First-principles data

compound & space group & functional & remark & result \\
\hline
Cu1 Ga1 Mn1 Zn1 & #216 & DFT-r2SCAN & - & unscreened Drude ħω_p 6.88 eV; lowest plasmon energy 14.16 eV; total solar absorptance of an opaque surface 38 %; light transmittance τv of a 10 nm layer 29 %; average interband ε₂ between 800 and 2500 nm 14 \\
ScRh3Sn2 & P-3m1 & DFT-r2SCAN & - & number of electrons in occupied 5p states per Sn atom 2.7; occupied Sn 5p band center relative to the Fermi level -4.14 eV \\
alpha-aluminum arsenate & - & DFT-r2SCAN & - & average atomic basin volume of aluminum from Bader analysis 3.6 Å^3; average atomic basin volume of arsenic from Bader analysis 7.3 Å^3; average atomic basin volume of oxygen from Bader analysis 17.9 Å^3 \\
Au1 Ca1 In1 & #62 & DFT-r2SCAN & - & interband imaginary permittivity ε″ at 3 eV 9.7; interband imaginary permittivity ε″ at 5 eV 5.2 \\
B4 In1 O7 & #31 & DFT-r2SCAN & - & CBM effective mass 7.10 m_0 \\
ordered Pd₂Sn₀.₅Ge₀.₅ & #62 & DFT-r2SCAN & - & mean atoms-in-molecules (AIM) charge on Pd -0.29 e; mean atoms-in-molecules (AIM) charge on Sn 0.71 e; mean atoms-in-molecules (AIM) charge on Ge 0.45 e \\
Zn2GaAl6 & C2/m & DFT-r2SCAN & - & ε′(633 nm) -56; ε2 at 633 nm 22 \\
NiRhCu4 & P4/mmm & DFT-r2SCAN & - & nearest-neighbour Ni–Cu distance 2.47 Å; nearest-neighbour spacing d(Cu–Cu) 2.52 Å; nearest-neighbour spacing d(Rh–Rh) 2.58 Å \\
P2 Rh7 Y3 & #65 & DFT-r2SCAN & - & number of electrons in occupied 4d states per Y atom 2.0; occupied Y 4d band center relative to the Fermi level -2.58 eV; number of electrons in occupied 4d states per Rh atom 8.3; occupied Rh 4d band center relative to the Fermi level -2.49 eV; number of electrons in occupied 3p states per P atom 3.4; occupied P 3p band center relative to the Fermi level -5.09 eV \\
Ag1 Ba2 Ga4 Si3 & #115 & DFT-r2SCAN & - & electric field gradient (EFG) Vzz at barium nuclei -3.30 ×10²¹ V/m²; EFG asymmetry parameter η at the Ba site 0.16; magnitude of the Ba quadrupole coupling constant 18.8 MHz; highest nuclear quadrupole resonance frequency of barium 9.46 MHz; electric field gradient (EFG) Vzz at silver nuclei -6.87 ×10²¹ V/m²; EFG asymmetry parameter η at the Ag site 0.00 \\
Tl3PuF7 & Cm & DFT-HSE06 & - & calculated bandgap energy 3.13 eV \\
Cs3 Dy2 Te6 Y1 & #12 & r2SCAN+rVV10 shifted to the HSE06 gap & 4f levels left out & calculated absorption edge offset above Eg 0.92 eV; photon energy hν at the 10 per micron onset of direct absorption 2.91 eV; direct absorption coefficient at 589 nm 0.00 per μm; limiting efficiency of a 0.5-micrometre-thick solar cell based on the direct absorption spectrum 4.3 % \\
Ca1 La5 S8 & #82 & DFT-r2SCAN & - & stiffness matrix element C11 128 GPa; stiffness matrix element C12 35.3 GPa; stiffness matrix element C13 47.9 GPa; stiffness matrix element C33 128 GPa; stiffness matrix element C44 30.8 GPa; stiffness matrix element C66 26.1 GPa \\
RbGaAs2O7 & P-1 & DFT-r2SCAN & - & number of electrons in occupied 4s states per As atom 0.6; As 4s-band center vs. VBM (occupied states) -8.56 eV; number of electrons in occupied 4p states per As atom 1.2; As 4p-band center vs. VBM (occupied states) -4.56 eV; number of electrons in occupied 2p states per O atom 5.0; O 2p-band center vs. VBM (occupied states) -2.16 eV \\
Y5Cu2In & I4/mcm & DFT-r2SCAN & - & magnetization M 0.22 Bohr magnetons per atom \\
Cs1 Hg1 Pu1 S3 & #63 & r2SCAN+rVV10 & - & Pu 5f-band center vs. VBM (occupied states) -0.73 eV; number of electrons in occupied 3p states per S atom 4.8; S 3p-band center vs. VBM (occupied states) -2.97 eV \\